HfNb2Sn(100) in P2_1/m, 8.5 Å film
functional: PBEsol
density of states within about 0.2 eV of the Fermi energy: 0.892 states/eV per atom

HgInPS in Cm
functional: r2SCAN
atomic volume: 25.9 Å3/atom

Mg2CdHgSe4 in I-42m, substitutional Au on the Hg site (Au(Hg)), 1 in 4
functional: r2SCAN
remark: doubtful
net spin magnetisation per cell: 0.333 Bohr magnetons
largest local spin magnetic moment μ_spin: 0.087 Bohr magnetons

LaRuIrB2 in I-4m2, substitutional Mn on the Ru site (Mn(Ru)), 20% Mn
functional: r²SCAN+SOC
density of states within about 0.4 eV of the Fermi energy: 0.441 states/eV per atom

Bi3InSe6 in Cmc21
functional: HSE06
atomic volume: 29.3 Å3/atom

SrSi2-type barium silicide, substitutional As on the Si site (As(Si)), 1 in 16
functional: BLYP
remark: doubtful
net spin magnetisation per cell: 0.277 Bohr magnetons
largest local spin magnetic moment μ_spin: 0.012 Bohr magnetons

BaMg2AuAg in I4mm
functional: PBEsol
elastic modulus C33: 68.93 GPa
elastic modulus C44: 20.45 GPa
ν_VRH: 0.336
polycrystalline longitudinal sound velocity: 3.248 km/s
polycrystalline transverse sound velocity: 1.614 km/s
Debye temperature ΘD from the average sound velocity: 184.4 K

In3GaAl2As2Sb4 in P1
functional: r2SCAN
conduction-band effective mass: 0.05 m_0

MgZn5S5Se in R3m, neutral Se interstitial, 48-atom cell
functional: SOGGA11-X
calculated maximum bandgap in the neighbourhood of the Fermi energy: 4.388 eV
calculated HOMO-LUMO energy gap ΔEHL: 4.388 eV

FeNiZn2(110) in P4/mmm, 5.5 Å film
functional: HSE06
calculated band gap: 0.00 eV

Ti2Rh3Cu in P-3m1, (10-10) surface, 7.4 Å film
functional: rev-vdW-DF2
density of states within about 0.2 eV of the Fermi energy: 0.805 states/eV per atom

sodium metathioantimonite, thin (001)-oriented layer, about 11 Å thick, with Tl for the outermost Na
functional: BEEF-vdW
electron affinity χ: 3.92 eV

MoIr3Al2 in P4/mmm
functional: HSE06
density of states within about 0.2 eV of the Fermi energy: 0.149 states/eV per atom

PdNi4, thin (110)-oriented layer, about 9 Å thick ({100} on the underlying cubic axes), with Au for the outermost Pd
functional: HSE06
remark: doubtful: the run may have ended in a false, metastable or unconverged electronic or spin state
workfunction: 4.57 eV

W2Se3Te in Pmm2, substitutional Bi on the Te site (Bi(Te)), 1 in 4
functional: optB88-vdW
remark: doubtful: the moment doesn't fit the electron count, so bands are partly filled on this k-mesh
net spin magnetisation per cell: 0.751 Bohr magnetons
largest local spin magnetic moment μ_spin: 0.146 Bohr magnetons

La2AsN in P4/mmm
functional: HSE06
calculated band gap: 0.00 eV